DFT results

## monoclinic HfO2 in P21/c, interstitial Mo, charge +1, spin 1/2, about C1 symmetry, nucleus: Mo with 6 O at 2.10 to 2.23 Å and 3 Hf at 2.58 to 2.70 Å, part of the defect and with the most spin
PBEsol on HSE06 geometries results
Voronoi spin population of the atom: 0.722 electrons

## α-quartz silica in P3221, trigonal, F_i–N_O complex, charge -1, spin 1/2, about C1 symmetry, nucleus: Si with 3 O at 1.66 to 1.72 Å, 1 F at 1.72 Å and 1 N at 1.73 Å, 1.73 Å from the atom with the most spin
r²SCAN on HSE06 geometries results
Voronoi spin population of the atom: -0.011 electrons